When a bilayer with WTe₂ on top of Mo₀.₇₅W₀.₂₅Se₂ is calculated with r²SCAN+rVV10 with HSE06 band edges, the conduction band lineup (top layer measured from the bottom layer) is 0.150 eV.
We ran r²SCAN on Sc₃Pt on a HfSiO₄ substrate (remark: a learned potential made the glass) and found that its Φ_m,vac (separated metal slab) is 2.972 eV and its unrelaxed work of separation is 2.927 J/m2.
We ran HSE06 with r²SCAN's spin-orbit shift on a bilayer with GeS on top of BiOI and found that its theoretical band gap of the bottom layer is 2.015 eV and its theoretical band gap of the top layer is 2.380 eV.
When the In₀.₂₅Al₀.₇₅As₀.₉₃₇₅P₀.₀₆₂₅/In₀.₃₇₅Al₀.₆₂₅As₀.₅P₀.₅ heterojunction on GaAs₀.₆₈₇₅Sb₀.₃₁₂₅(001) is calculated with HSE06 with spin–orbit coupling, the conduction band lineup (second layer measured from the first layer) is -0.051 eV, the valence band lineup (first layer measured from the second layer) is 0.094 eV, the theoretical band gap of the first layer is 1.878 eV and the theoretical band gap of the second layer is 1.921 eV.
When amorphous Ga0.8Ta0.2O1.7 on InAs is calculated with dielectric-dependent PBE0 (remark: a learned potential made the glass; this method failed its lab check), the theoretical insulator band gap is 5.478 eV.
When Hf₃Ta on a ZrO₂ substrate is calculated with r²SCAN (remark: a learned potential made the glass), the Φ_m,vac (separated metal slab) is 3.551 eV and the unrelaxed work of separation is 4.703 J/m2.
When YF₃(010)/SnS(100) is calculated with r²SCAN+rVV10, the work per unit area to separate the interface into two free surfaces is 0.27 J/m2, the minimum atom–atom distance between film and substrate is 2.89 Å and the interface dipole is 0.08 eV.
We ran r²SCAN+rVV10 with HSE06 band edges on the Cu₂CdSnS₄(001)/MgGeP₂(001) heterointerface and found that its valence band lineup (film measured from the substrate) is -0.01 eV and its conduction band lineup (film measured from the substrate) is -1.03 eV.
We ran r²SCAN+rVV10 on Ni₂Si(101)/hexagonal BN(0001) (remark: this method failed a lab check: work of separation) and found that its work per unit area to separate the interface into two free surfaces is 0.51 J/m2.
When In/In₂AsP(001) is calculated with r²SCAN, the specific interfacial energy is 0.37 J/m2.
When Tl(0001) on LiF(001) is calculated with r²SCAN+rVV10 (remark: this method failed a lab check: a work of adhesion's change between two substrates), the reversible work per unit area to separate the interface into two free surfaces is 0.29 J/m2, the work of adhesion W_ad (at most 2γ_metal) is 0.29 J/m2 and the contact angle is 113 degrees.
We ran r²SCAN on crystalline Nb₃Be on a HfO₂ substrate (remark: a learned potential made the glass; this method failed its lab check) and found that its Φ_m,eff is 3.785 eV.